Calculated properties

a 4-atom Sb cluster on monolayer MoSe2, lowest form found, unreacted with the surface by rev-vdW-DF2 (remark: the same calculation in r2SCAN+rVV10 missed its lab check) -> energy gain per atom on clustering of isolated adatoms (positive if clustering is favourable) 2.24 eV, energy to remove one atom from the cluster as an isolated adatom 3.57 eV, average binding energy per atom of the supported cluster, free-atom reference (positive = bound) 2.57 eV, reaction energy for dissociation into adsorbed fragments of 2 and 2 atoms 2.89 eV
amorphous In-Zn oxide (In:Zn = 1:2), Zn atom (bonded to 4 O; 3.61 Å from the defect) at an O vacancy holding two H (charge 0; as two H on metals; the missing O was bonded to 1 In and 3 Zn; nearest metals Zn at 1.9 Å, Zn at 2.0 Å, In at 2.1 Å, Zn at 2.7 Å and Zn at 2.9 Å) by HSE06 on r2SCAN geometries (remark: such values missed their lab check; a learned potential made the glass) -> QCC C_Q for Zn-67 -9.1 MHz
uncovered (110) face of tungsten, surface W atom (bonded to 10 W, and to 2 Cl of the adsorbate; 0.1 Å above the adsorbate-free surface's top heavy atom) beside reacted PCl3 (split into P (on W) and 3 × Cl (on W)), 0.88 nm⁻² coverage by RPBE ΔSCF on r2SCAN+rVV10 geometries (remark: its lab check passed, but had no case like this; other products may be lower) -> W 4f7/2 binding energy (referenced to the Fermi level, calibrated to one measured line) 31.39 eV, W 4f7/2 core-level shift with respect to the substrate line 0.00 eV
gaseous Y(C11H24N3)(C5H5)2 (C11H24N3 has SMILES CC(C)[N-]C(=NC(C)(C)C)NC(C)C), from the crystal with space group Pbca, 8 formula units per primitive cell, hypothetical packing copied from the Er analogue by rev-vdW-DF2 -> net dipole moment 3.97 D, average Y–N bond length 2.322 Å, average Y–C bond length 2.667 Å
tetragonal strontium titanium trioxide, Ru on the Ti site, charge +1, spin 3/2, about C1 symmetry, nucleus: Ti with 6 O at 1.87 to 2.04 Å, 3.93 Å from the atom with the most spin, mean of 3 alike by PBEsol on HSE06 geometries (remark: not checked against measurements; some of the distortion may be the host's own) -> quadrupole coupling constant eQV_zz/h for titanium-47 10.8 MHz
reaction of SiH$_{2}$Cl$_{2}$ with CH$_{3}$SH to form SiHCl$_{2}$SCH$_{3}$ and H$_{2}$ in the gas phase by transition-state theory with Eckart tunneling on PW6B95-D3(BJ)//ωB97X-D3(BJ) (remark: the same calculation in ωB97M-V missed its lab check on rates) -> log10 rate constant (cm3 molecule-1 s-1, 100 °C, high-P limit) -37.3, log10 rate constant (cm3 molecule-1 s-1, 200 °C, high-P limit) -32.6, log10 rate constant (cm3 molecule-1 s-1, 300 °C, high-P limit) -29.4, log10 rate constant (cm3 molecule-1 s-1, 400 °C, high-P limit) -27.1
bare NiSi(010), in the setting Pnma, whose b is the shortest axis, recoil ejection of Si from the surface, kick 25° from the outward normal at a random open azimuth to the Si atom, which has 4 Si-Ni and 1 Si-Si bonds to the surface and lies 0.01 Å below the highest atom, 1.13 nm² cell at 0 K by r²SCAN -> mean length of its Si-Ni bonds to the surface before the kick 2.33 Å, length of its Si-Si bond to the surface (before the kick) 2.46 Å, pre-kick Bader charge of the kicked Si 0.30 e, pre-recoil average Bader net charge of the nickel atoms bonded to it -0.44 e, pre-recoil average Bader net charge of the silicon atoms bonded to it 0.50 e
monoclinic hafnium(IV) oxide, W–Si complex (W$_{Hf}$–Si$_{Hf}$), net magnetization 2 μB (q = -2), 1 μB (q = -3), metastable geometry for q = -2 by HISS (remark: the pair isn't bound at some charges; the host also self-traps holes; such values missed their lab check) -> emission linewidth at 0 K for hole capture by the -3 charge state 0.53 eV